Simulation summary

gas-phase reaction BMe2(OtBu) → BMe2(OH) + Me2C=CH2; PBE0-D3(BJ) (remark: not checked against measurements); activation enthalpy at 298 K (one step) 219.4 kJ/mol; activation entropy at 298 K and 1 bar (one step) 24 J/(mol K)
gas-phase reaction ZrCl3(NEtMe) → ZrHCl3 + MeN=CHMe; ωB97M(2)//PBE0-D3(BJ) (remark: not checked against measurements; the saddle lies below the separated products); activation enthalpy at 298 K (one step) 171.8 kJ/mol